DFT results

The Zr–H complex (Zr(Al)–H(i)) in sapphire (alumina) (charge +1, spin 1/2, about C1 symmetry, nucleus: Al with 6 O at 1.83 to 2.04 Å, 3.36 Å from the atom with the most spin) was studied in r2SCAN on HSE06 geometries (remark: this charge is never the stable one; the isotropic part lacks core polarization), where its isotropic component of the aluminum-27 hyperfine interaction equals 9.16 MHz and its ²⁷Al anisotropic hyperfine constant b (A∥ = a + 2b) equals 1.45 MHz.
The Ge–vacancy complex (Ge(Al)–V(Al)) in w-aluminum nitride (charge -1, spin 1/2, about Cs symmetry, nucleus: Al with 4 N at 1.87 to 1.93 Å, 1.87 Å from the atom with the most spin, mean of 2 alike) was studied in PBEsol on HSE06 geometries (remark: the isotropic part lacks core polarization), where its isotropic component of the aluminum-27 hyperfine interaction equals -20.5 MHz and its ²⁷Al anisotropic hyperfine constant b (A∥ = a + 2b) equals 0.72 MHz.